Simulation summary

Crystal; Space group; Case; Method; Result
BaPdH6; R-3m; -; PBEsol+SOC; calculated minimum direct band gap 2.128 eV
MgSc2HfO6; R-3; -; LAK; calculated minimum direct band gap 5.428 eV
Mg2Cd5STe6; R3m; -1.2% biaxial strain in the (0001) plane; GW (G0W0 from r²SCAN); calculated minimum direct band gap 1.364 eV
Cs2Al2P2S; C2/m; under biaxial strain of -1% in the (001) plane; HSE12s+SOC; "calculated minimum direct band gap 2.763 eV; total energy per atom referenced to zero strain 1.491 meV per atom; mean in-plane stress (negative in compression) -0.871 GPa"
LaInSe3; P21/m; at the lattice parameters of YInSe3; HSE06; calculated minimum direct band gap 2.464 eV
ordered Mg0.75Zn0.25O; C2/m; under biaxial strain of -1.6% in the (010) plane; HSE06; calculated minimum direct band gap 5.760 eV
ScGaN2; P3m1; -1.5% uniaxial strain along [1-100]; DD-r²SCANH; calculated minimum direct band gap 3.678 eV
ZrGeO4; I41/a; +0.75% biaxial strain in the (001) plane; HSE06; "calculated minimum direct band gap 5.839 eV; total energy per atom referenced to zero strain 1.757 meV per atom; mean in-plane stress (negative in compression) 3.578 GPa"